crystal, space group, functional, result
CrO2F2, P21/c, r²SCAN+rVV10, gap slope with pressure -72.4 meV/GPa; calculated gap slope with log volume 1.40 eV; calculated least direct gap slope with log volume 1.44 eV; hydrostatic bulk modulus 19.4 GPa
NaNi(SO4)F·2H2O, "P21/m, #11", r²SCAN+U, gap slope with pressure 59.7 meV/GPa; calculated gap slope with log volume -2.86 eV; calculated least direct gap slope with log volume -2.72 eV; log moment slope with log volume 0.00; hydrostatic bulk modulus 48.0 GPa